1. theta-Al2O3, O-site F (F_O), charge 0, spin 1/2, on the O site with 3 Al at a mean 1.79 Å, about Cs symmetry, nucleus: Al with 3 O at 1.75 to 1.81 Å and 1 F at 1.97 Å, with the most spin, mean of 2 alike: r2SCAN on HSE06 geometries (remark: this charge is never the stable one; the isotropic part lacks core polarization) ²⁷Al Fermi contact coupling A_iso 518 MHz, axial part b of the aluminum-27 hyperfine interaction (A∥ = A_iso + 2b) 27.0 MHz
2. AlN, N-site P (P_N), charge +1, spin 1/2, about C3v symmetry, nucleus: Al with 3 N at 1.85 Å and 1 P at 2.42 Å, 2.42 Å from the atom with the most spin: HSE06 hybrid DFT (remark: the isotropic part lacks core polarization) ²⁷Al Fermi contact coupling A_iso -36.6 MHz, axial part b of the aluminum-27 hyperfine interaction (A∥ = A_iso + 2b) 9.34 MHz